Within r²SCAN+SOC, V2WSi6 in C222 is found to have a heat of formation of -0.39 eV atom⁻¹.